{"formula": "Al5As3Sb2", "sg": "R3m", "case": "(11-20) surface, 4.1 Å film", "xc": "DFT-LDA", "remark": "doubtful: it includes the strain energy of another functional's geometry", "E_surf [J m⁻²]": 0.63}
{"formula": "La4HfAs5", "sg": "#79", "xc": "PET-OMat-S (machine-learned potential)", "incompressibility [GPa]": 66}
{"formula": "W5As4", "sg": "#87", "case": "(110)-oriented surface, 6.8 Å film", "xc": "r2SCAN meta-GGA", "electronic DOS in a window of about ±0.2 eV centered on the Fermi energy [states/eV per atom]": 0.609}
{"formula": "Sr3BiS4", "sg": "#139", "case": "(100)-oriented surface, 15.0 Å film", "xc": "MACE-MPA-0 (machine-learned potential)", "E_surf [J m⁻²]": 0.26}
{"formula": "AlB3PSb3", "sg": "Pm", "xc": "r2SCAN meta-GGA", "V/N [Å3/atom]": 19.2}
{"formula": "SrB2MnO6", "sg": "#148", "xc": "evGW0@r²SCAN", "calculated largest gap near EF [eV]": 4.776, "calculated energy gap between occupied and unoccupied states [eV]": 4.776}
{"formula": "BaCaCuO3", "sg": "P-1", "case": "K substituting for Ba, 1 in 6", "xc": "HSE06 hybrid DFT", "electronic DOS in a window of about ±0.4 eV centered on the Fermi energy [states/eV per atom]": 0.080}
{"formula": "BaSrMgZnN", "sg": "Pmmm", "xc": "DFT (PBEsol)", "electronic DOS in a window of about ±0.4 eV centered on the Fermi energy [states/eV per atom]": 0.649, "isotropic shear modulus μ (Hill approximation) [GPa]": 24.60, "E_Hill [GPa]": 61.75, "Voigt-Reuss-Hill Poisson ratio ν_VRH": 0.255, "longitudinal wave speed cL in a polycrystal [km s⁻¹]": 4.136, "S-wave velocity of the polycrystalline material [km s⁻¹]": 2.372}
{"formula": "PdNi4Cu4", "sg": "#139", "case": "(110)-oriented surface, 10.7 Å film", "xc": "MS-B86bl", "vacuum work function [eV]": 4.42}
{"formula": "ZrCrGe", "sg": "#189", "case": "(10-10)-oriented surface, 17.5 Å film", "xc": "PET-OMat-S (machine-learned potential)", "E_surf [J m⁻²]": 2.00}
{"formula": "La3GeS2", "sg": "#71", "case": "(100)-oriented surface, 8.5 Å film", "xc": "HSE06 hybrid DFT", "remark": "doubtful: it includes the strain energy of another functional's geometry", "E_surf [J m⁻²]": 1.13}
{"formula": "Sc6PtTe2", "sg": "#157", "case": "neutral Sc self-interstitial (Sc_i), 27-atom cell", "xc": "DFT (PBEsol)", "electronic DOS in a window of about ±0.4 eV centered on the Fermi energy [states/eV per atom]": 1.000}
{"formula": "Rh3Ni", "sg": "#139", "xc": "DFT (PBEsol)", "ΔHf [eV atom⁻¹]": 0.03}
{"formula": "CaLaPt4In2", "sg": "P-6m2", "case": "(11-20) surface, 6.9 Å film", "xc": "r2SCAN meta-GGA", "remark": "doubtful", "electronic DOS in a window of about ±0.2 eV centered on the Fermi energy [states/eV per atom]": 0.326}
{"formula": "Zr2MoCu", "sg": "#225", "case": "neutral Zr vacancy (V_Zr), 32-atom cell, from the pure elements", "xc": "r2SCAN meta-GGA", "remark": "doubtful", "ΔEf [eV]": 3.53}
{"formula": "HfTiSe3Te", "sg": "P21/m", "case": "V substituting for Ti, 1 in 4", "xc": "r²SCAN+D3(BJ)", "substitution energy E_sub [eV]": 1.61}
{"formula": "TaSi2C3", "sg": "Cmc21", "case": "(010) surface, 8.5 Å film", "xc": "r²SCAN+rVV10", "E_surf [J m⁻²]": 2.52}
{"formula": "SrGaAlS4", "sg": "#125", "xc": "HSE12s+SOC", "calculated band gap [eV]": 3.80}
{"formula": "YSeO3F", "sg": "#11", "case": "(010)-oriented surface, 14.0 Å film", "xc": "r²SCAN+D3(BJ)-ATM", "calculated band gap [eV]": 4.46}
{"formula": "LuCuIn", "sg": "P31m", "case": "Sc substituting for Lu, 1 in 9", "xc": "MACE-MPA-0 (machine-learned potential)", "substitution energy E_sub [eV]": 0.16}
{"formula": "W2Si", "sg": "Fddd", "xc": "r²SCAN+SOC", "electronic DOS in a window of about ±0.4 eV centered on the Fermi energy [states/eV per atom]": 0.469}
{"formula": "CrPd4", "case": "(001) film, about 8 Å thick, with Mo for the outermost Cr", "xc": "r2SCAN meta-GGA", "remark": "doubtful", "vacuum work function [eV]": 4.88}
{"formula": "rock-salt InAs", "sg": "Fm-3m", "xc": "r2SCAN meta-GGA", "electronic DOS in a window of about ±0.4 eV centered on the Fermi energy [states/eV per atom]": 0.496}
{"formula": "Sr3Tl6AsP5", "sg": "Cm", "xc": "PET-OMAD-S (machine-learned potential)", "S-wave velocity of the polycrystalline material [km s⁻¹]": 1.940, "Debye temperature (elastic) [K]": 212.4}
{"formula": "NbW3C4", "sg": "#42", "xc": "r2SCAN meta-GGA", "V/N [Å3/atom]": 10.7}
{"formula": "CoPdNi4", "sg": "#156", "case": "(11-20)-oriented surface, 3.8 Å film", "xc": "AM05", "calculated band gap [eV]": 0.00}
{"formula": "Pd3Se", "sg": "#1", "case": "neutral Pd vacancy (V_Pd) (9-fold site), 32-atom cell", "xc": "mBEEF", "electronic DOS in a window of about ±0.4 eV centered on the Fermi energy [states/eV per atom]": 0.479}
{"formula": "Ti3In", "sg": "#223", "case": "Cd dopant on an In site (Cd_In), 1 in 8", "xc": "PET-OMat-S (machine-learned potential)", "substitution energy E_sub [eV]": 0.60}
{"formula": "Mg2Cd3Zn3S8", "sg": "#6", "case": "neutral Zn antisite on the Cd site (Zn_Cd) (site 1 of 3), 32-atom cell, from the pure elements", "xc": "HSE06 hybrid DFT", "remark": "doubtful: it includes the strain energy of another functional's geometry", "ΔEf [eV]": -0.38}
{"formula": "AgCu8", "sg": "R-3", "case": "(10-11) surface, 15.1 Å film", "xc": "r2SCAN meta-GGA", "E_surf [J m⁻²]": 1.80}
{"formula": "Ca4Nb4Sn3Ge", "sg": "#38", "xc": "PET-MAD-S 1.6 (machine-learned potential)", "S-wave velocity of the polycrystalline material [km s⁻¹]": 2.614, "Debye temperature (elastic) [K]": 298.7}
{"formula": "W2MoVO8", "sg": "Cmm2", "case": "(010) surface, 10.2 Å film", "xc": "DFT (PBEsol)", "total magnetic moment per atom [μB per atom]": 0.05}